DFT results

| formula | symmetry | case | method | remark | result |
|---|---|---|---|---|---|
| orthorhombic AlNi9La2 | Cmmm, No. 65 | double counting: fixed, kelvin: 600, wavelength: 633 | r2SCAN+DMFT at 600 K with a fixed double counting | - | paramagnetic gap from the DMFT optics calculation 0.0 eV; reflectivity at 633 nm (DMFT) 62 %; DMFT absorption coefficient at 633 nm 76.5 per μm; ratio of DMFT to DFT optical spectral weight up to 0.5 eV 92 %; solar absorptivity of the planar metal surface from dynamical mean-field theory 37 %; daylight transmittance of a 10 nm film of the metal from dynamical mean-field theory 23 % |
| orthorhombic AlFeNb | Amm2, No. 38 | double counting: fixed, kelvin: 600, wavelength: 633 | r2SCAN+DMFT at 600 K with a fixed double counting | - | paramagnetic gap from the DMFT optics calculation 0.0 eV; reflectivity at 633 nm (DMFT) 60 %; DMFT absorption coefficient at 633 nm 75.7 per μm; ratio of DMFT to DFT optical spectral weight up to 0.5 eV 89 %; solar absorptivity of the planar metal surface from dynamical mean-field theory 38 %; daylight transmittance of a 10 nm film of the metal from dynamical mean-field theory 18 % |
| 2H-VSe2 | - | double counting: following, kelvin: 600, wavelength: 633 | r2SCAN+DMFT at 600 K with a U on the anions | as a metal, which may be false | paramagnetic gap from the DMFT optics calculation 0.0 eV; reflectivity at 633 nm (DMFT) 31 %; DMFT absorption coefficient at 633 nm 18.7 per μm; ratio of DMFT to DFT optical spectral weight up to 0.5 eV 72 %; solar absorptivity of the planar metal surface from dynamical mean-field theory 63 %; daylight transmittance of a 10 nm film of the metal from dynamical mean-field theory 45 % |
| tetragonal Al8Mn4Zr | I4/mmm, No. 139 | double counting: fixed, kelvin: 600, wavelength: 633 | r2SCAN+DMFT at 600 K with a fixed double counting | - | paramagnetic gap from the DMFT optics calculation 0.0 eV; reflectivity at 633 nm (DMFT) 51 %; ratio of DMFT to DFT optical spectral weight up to 0.5 eV 104 % |